Calculated properties

r2SCAN gives La3Pt2Si4(110) (#12) (thickness t = 7.8 Å) a surface formation energy of 1.28 J m-2.
PBEsol gives FrNa2P(100) (#59) (thickness t = 7.4 Å) a surface formation energy of 0.40 J m-2.
r2SCAN gives HfTiGe(001) (#139) (thickness t = 14.7 Å) a surface formation energy of 1.86 J m-2.
r2SCAN+SOC gives Ta2Pd4Au3(001) (#12) (thickness t = 16.3 Å) (remark: doubtful: it includes the strain energy of another functional's geometry) a surface formation energy of 1.72 J m-2.
r2SCAN gives ZrGa2Al3(001) (#15) (thickness t = 11.7 Å) a surface formation energy of 0.81 J m-2.
optB88-vdW gives the (10-10) surface of Y3MnAl3Ge2 (P-62m) (17.9 Å film) (remark: not the ground state; doubtful: it includes the strain energy of another functional's geometry) a surface formation energy of 1.42 J m-2.
PBEsol predicts that the (001) surface of CoPd2Ni5 (Immm) (22.5 Å film) has a surface formation energy of 2.40 J m-2.
HSE06 gives MgHgSe2(110) (#122) (thickness t = 8.5 Å) a surface formation energy of 0.30 J m-2.
HSE06 predicts that V2Mo(110) (#139) (thickness t = 10.6 Å) (remark: doubtful: it includes the strain energy of another functional's geometry) has a surface formation energy of 2.77 J m-2.
PBEsol gives the (11-20) surface of NaBeP (P-6m2) (9.1 Å film) a surface formation energy of 1.02 J m-2.
PBEsol gives RuRhPt2Al4(110) (#99) (thickness t = 6.5 Å) a surface formation energy of 1.70 J m-2.
HSEsol gives the (111) surface of Cs2CeI6 (Fm-3m) (20.3 Å film) (remark: doubtful: it includes the strain energy of another functional's geometry) a surface formation energy of 0.05 J m-2.